{"compound": "AuAg4Sn", "space_group": "No. 12", "method": "HSEsol", "theoretical E_gap [eV]": 0.00}
{"compound": "AuIn2Pd2Sb", "space_group": "No. 166", "method": "PBEsol", "ρ(300 K) [μΩ cm]": 31.8}